We ran RPA@r2SCAN on ordered Al0.5Ga0.5SF (Pm, monoclinic) and found that its energy of mixing ΔE_mix (reference states: GaSF and AlSF, both in space group P3m1) is -2.501 meV atom⁻¹.